Q: What does AMSET (on r²SCAN's bands) give for scheelite-type RbReO4?
A: The electron mobility (μe) in the PD is 0.8 cm² V⁻¹ s⁻¹ and the hole mobility in the photodiode is 0.2 cm² V⁻¹ s⁻¹.

Task: estimate the r²SCAN+rVV10 result for GeSe2(0001) (space group P-3m1).
Answer: specific surface energy 0.16 J m⁻²

Q: What does r²SCAN+rVV10 give for MgCd2Se3 (space group Imm2)?
A: The density is 4.88 g/cm³, the E_compound − E_competing phases is 8 meV per atom and the cohesive energy Ec is 3.06 eV per atom.

Q: What does AMSET without the carriers' screening of phonons (r²SCAN's bands fitted to HSE06's, with spin-orbit coupling) give for CuHg2AlTe4 (space group I-4) (temperature: 300, bands: hse06, carriers: holes, doping: 19)?
A: The thermoelectric power from AMSET for 10¹⁹ holes/cm³ at room temperature is 264 uV/K, the AMSET power factor S²σ at optimal hole doping at room temperature is 9.0 μW/(cm K²), the maximum p-type power factor along the best axis at room temperature from AMSET is 9.1 μW/(cm K²), the AMSET peak σS² along the most favorable axis divided by σS² along the least favorable axis at equal p-type doping and 300 K is 1.0 and the peak p-type ZT at room temperature with an assumed lattice thermal conductivity is 0.22.

Task: estimate the r2SCAN result for Hf5NiSb3 (space group P6_3/mcm).
Answer: bulk modulus 131 GPa

Q: What does a thermal average over PBEsol's bands (fitted to HSE06's) give for calcite LuBO3 (space group R-3c)?
A: The electron conductivity effective mass (HSE06) is 0.476 m_0.

Task: estimate the r²SCAN+DMFT at 600 K with no U on the anions, paramagnetic, from the conductivity under 0.5 eV result for TiMoN2 (space group Pmmn).
Answer: plasma energy ħω_p from σ1(ω) below 0.5 eV in dynamical mean-field theory 2.51 eV

Task: estimate the phonons at Γ and the response to a field (r²SCAN) result for wurtzstannite Cu2ZnSnS4 (temperature: 600, bands: hse06, carriers: holes, doping: 19).
Answer: εs (AMSET input) 11.1 and effective polar optical phonon energy ħω_po 35 meV

Task: estimate the r²SCAN with the gap of HSE06, with independent particles result for α-Mg3Bi2 (space group P-3m1).
Answer: extinction coefficient κ of the film at a wavelength of 193 nm 2.11 and index of refraction of the film at 193 nm 0.65

Task: estimate the r2SCAN result for ScCu3Al2 (space group P6_3/mmc).
Answer: atomic volume 14.5 A^3/atom

Task: estimate the r²SCAN+U, with independent particles result for quadruple perovskite AgCu3V4O12.
Answer: extinction coefficient κ of the film at a wavelength of 365 nm 1.33 and index of refraction of the film at 365 nm 2.53

Task: estimate the HSE06 result for N-Nb2O5.
Answer: magnetic moment 0.00 μ_B/atom

Task: estimate the Slack's formula on r²SCAN's elastic constants result for CdGeO3 (space group C2/c).
Answer: Slack-model lattice thermal conductivity κL at room temperature 1.9 W/m-K

Task: estimate the Boltzmann equation in r²SCAN+rVV10 result for Hf6PtC4 (space group Cmcm) (remark: without scattering by electrons; metallic, and in good metals electrons carry most of the heat; the lattice part leaves out scattering by electrons, so may be too high).
Answer: max-to-min anisotropy ratio of the phonon thermal conductivity at room temperature from r²SCAN BTE calculations 2.45, lattice thermal conductivity along the least conductive direction at room temperature (BTE, r2SCAN) 9.04 W/m-K and mean phonon thermal conductivity κph at room temperature calculated using r2SCAN with van der Waals corrections 14.9 W/m-K

Task: estimate the a learned potential, harmonic, on a structure that the potential relaxed and DFT didn't result for Ga5As3Te3 (space group Pmm2).
Answer: lowest zone-center optical phonon frequency (MLIP, imaginary shown as negative) 33 1/cm, highest zone-centre mode wavenumber from an ML force field neglecting LO/TO splitting 274 1/cm, MLIP-predicted frequency of the softest cell-doubling mode (negative for an unstable mode) 21 1/cm, imaginary soft-mode frequency from an ML potential (most negative value, 0 if none) 0 1/cm, highest phonon wavenumber calculated with a machine-learning force field 284 1/cm and mean phonon frequency ⟨ω⟩ (MLIP) 159 1/cm

Task: estimate the AMSET without the carriers' screening of phonons (r²SCAN's bands fitted to HSE06's, with spin-orbit coupling) result for Na2AgP (space group Cmcm).
Answer: POP share of the total electron scattering rate at 600 K (pure crystal) 98 %, ratio of the maximum n-type power factor along the best axis to the worst-axis power factor at the same carrier concentration (AMSET, 600 K) 7.0, AMSET power factor at 600 K and optimal electron doping along the most favourable axis 25.7 μW/(cm K²), electron conductivity σn at 600 K (10¹⁹ electrons/cm³, AMSET) 63 S/cm and AMSET-calculated mobility at 600 K for an electron concentration of 10¹⁹ cm⁻³ 40 cm² V⁻¹ s⁻¹

Q: What does r²SCAN, static, by perturbation theory give for RbNa2HoI6 (space group C2)?
A: The maximum static SHG coefficient for parallel polarizations is 0.17 pm/V and the powder-averaged static SHG coefficient is 0.10 pm/V.

Task: estimate the r2SCAN result for Zn2GaO2N (space group Cmc2_1).
Answer: theoretical EP at the smallest direct gap 4.60 eV

Q: What does r2SCAN give for LiCuIn2Se4 (space group I-4)?
A: The density is 5.05 g/cm³, the E_compound − E_competing phases is 4 meV per atom and the cohesive energy Ec is 3.35 eV per atom.

Q: What does r2SCAN give for MgTeO4 (space group P2_1/c)?
A: The density is 5.36 g/cm³, the E_compound − E_competing phases is -53 meV per atom and the cohesive energy Ec is 4.33 eV per atom.

Task: estimate the Boltzmann equation in r²SCAN+rVV10, with Hg's mass set to 63.5 result for MgHgTe2 (space group I-42d) (temperature: 300, mass of: Hg, mass: 63.5).
Answer: relative coherence contribution to the lattice thermal conductivity at room temperature (BTE, r2SCAN, one element's mass changed) 6.78 %, Γ_4ph/Γ_total of heat-carrying phonons at room temperature (r2SCAN, BTE, mass of one element changed) 37.9 %, κ-weighted median phonon MFP at room temperature with mass substitution on one element (Boltzmann transport, r2SCAN meta-GGA) 42.4 nm, lattice thermal conductivity along the a axis at room temperature from the Boltzmann transport equation in r2SCAN with the atomic mass of one element changed 1.39 W/m-K, b-axis lattice thermal conductivity at room temperature (BTE, r2SCAN) with the atomic mass of one element changed 1.39 W/m-K and r²SCAN Boltzmann transport lattice thermal conductivity κ_lat along c at room temperature with an artificial mass for one element 1.39 W/m-K

Task: estimate the r2SCAN result for the (010) surface of LaGeH (space group Pnma).
Answer: specific surface energy 0.97 J m⁻²

Task: estimate the r2SCAN result for the (310) surface of A15 Nb3Sn (space group Pm-3n).
Answer: specific surface energy 2.09 J m⁻²

Task: estimate the r2SCAN result for NaLiZnS2 (space group P3m1).
Answer: r2SCAN electronic dielectric constant 4.37